When gaseous PH2(NEt2) (name: (diethylamino)phosphine) is calculated with binary-encounter-Bethe (BEB) theory on G0W0 levels//ωB97X-D3(BJ) (remark: not checked against measurements), the electron-impact ionization rate constant (Maxwellian EEDF, Te = 2 eV) is 5.5e-16 m³/s, the electron-impact ionization rate constant (Maxwellian EEDF, Te = 3 eV) is 4.2e-15 m³/s, the electron-impact ionization rate constant (Maxwellian EEDF, Te = 5 eV) is 2.6e-14 m³/s and the electron-impact ionization rate constant (Maxwellian EEDF, Te = 10 eV) is 1.3e-13 m³/s.
We ran harmonic transition-state theory on r²SCAN+rVV10//rev-vdW-DF2 on the reaction ZrCp2Cl2* → ZrCp2Cl* + Cl* on Al-terminated D023-ZrAl3(110) (remark: the same calculation in rev-vdW-DF2 missed its lab check on barriers; the barrier may be too low, as DFT didn't follow the whole path) and found that its log10 of the forward rate coefficient in s⁻¹ at 200 °C is 7.2, its log10 of the forward rate coefficient in s⁻¹ at 300 °C is 8.0, its log10 of the forward rate coefficient in s⁻¹ at 400 °C is 8.6, its 300 °C reverse rate constant per site at unit coverages, log10(k/s⁻¹) is 3.9 and its log10 of the reactive uptake coefficient per gas-surface collision at T = 300 °C is -0.7.
When an intermediate of the gas-phase ligand exchange IrCl3 + SiH(CH3)3 → IrHCl2 + SiCl(CH3)3 (triplet, whose only reacting bonds are the old Ir-Cl and the new Ir-H) is calculated with ωB97M-V//ωB97X-D3(BJ) (remark: not checked against measurements; strong spin-orbit coupling is left out), the H − H(separated reactants) at 298 K is -132.5 kJ/mol.
We ran PBEsol on HSE06 geometries on a pair made of P at the Si position and P at the Si position in ZrSiO4 (I41/amd) (charge +1, spin 1/2, about Cs symmetry, nucleus: P with 4 O at 1.52 to 1.55 Å, part of the defect, 3.7 Å from the atom with the most spin) (remark: this charge is never the stable one; the isotropic part lacks core polarization; in a test radical the isotropic part was over 25% off the all-electron value) and found that its isotropic ³¹P hyperfine coupling constant is 4.26 MHz and its ³¹P dipolar HFC A_dip (A∥ = A_iso + 2A_dip) is 4.50 MHz.
We ran PBEsol on HSE06 geometries on Ti on Hf's site next to a vacancy of O in HfO2 (Pca21) (charge +1, spin 1/2, on the O site with 4 Hf at a mean 2.18 Å, about C1 symmetry, nucleus: Hf with 7 O at 2.09 to 2.24 Å, 3.69 Å from the atom with the most spin) (remark: the electron may be partly the host's own) and found that its spin density integrated over the atom's Voronoi cell is 0.005 electrons.
We ran CCSD(T)//ωB97X-D3(BJ) on the gas-phase dissociative electron attachment e⁻ + TiCl2(NEtMe) → TiCl(NEtMe)⁻ (rearranged) + Cl (remark: not checked against measurements; spin-contaminated) and found that its reaction threshold energy from thermochemistry at 0 K is 4.23 eV.
We ran transition-state theory on HSE06-D3(BJ)//r²SCAN+rVV10 on the etch step (*Si)2(*SiI)SiI → the surface without it + SiI2(g) (SiI2 leaving, with its neighbour's I) on Si(100)(2×1)-I, one I atop each dimer atom (1.18 nm² surface cell) (remark: r2SCAN+rVV10 missed its lab check on barriers; for the first to leave a perfect terrace; includes the strain of a crowded layer; the products lie above the transition state; the saddle may be that of another motion) and found that its base-10 logarithm of the rate constant over the barrier, in s⁻¹, at 25 °C is -61.8, its base-10 logarithm of the rate constant over the barrier, in s⁻¹, at 250 °C is -28.9 and its base-10 logarithm of the rate constant over the barrier, in s⁻¹, at 600 °C is -11.4.
When gaseous CoCl2 (name: cobalt dichloride) is calculated with binary-encounter-Bethe (BEB) theory on Hartree-Fock orbitals with an ωB97M-V threshold (remark: not checked against measurements), the total electron-impact ionization cross section Q_ion(12 eV) is 0.0342 Å² and the total electron-impact ionization cross section Q_ion(15 eV) is 1.08 Å².
When a Cl atom (bonded to Si, and to Zn of the surface) of intact adsorbed SiMe3Cl on bare zinc-blende ZnS(110) (θ = 0.82 nm⁻²) is calculated with r²SCAN+rVV10, the r(Cl-Si) is 2.13 Å, the bond length between adsorbate Cl and surface Zn is 2.55 Å and the height z (z = 0 at the top heavy atom of the adsorbate-free surface) is 1.7 Å.
We ran RPBE at r²SCAN's lattice on Cl at the C position in 4H-SiC (4H polytype, charge +3, C3v symmetry, atom: the defect's Cl, with 4 Si as neighbours) and found that its Einstein wavenumber ν̃_E in the stiffest direction with the remaining atoms held fixed is 293 cm⁻¹.
When the reaction CH3OH* → CH3O* + H* on Ru(0001) precovered with 2.9 CH2CHCH2 per nm² (1.02 nm² cell) is calculated with r²SCAN+rVV10//rev-vdW-DF2 (remark: the same calculation in rev-vdW-DF2 missed its lab check on clean surfaces' barriers), the reaction barrier measured from the adsorbed reactant is 0.50 eV and the Ea of the reverse step, with the products adsorbed apart as the reference is 1.45 eV.
We ran r²SCAN+rVV10 on the reaction OH(surface) + 1/2 Br2(g) → Br(surface) + 1/2 O2(g) + 1/2 H2(g) on (10-10) surface of GaN, capped with one OH per top-layer Ga and one H per top-layer N, in which 4.1 OH per nm² have been replaced by Br (0.99 nm² surface cell) (remark: not checked against measurements) and found that its average reaction energy from zero to this coverage is 1.41 eV.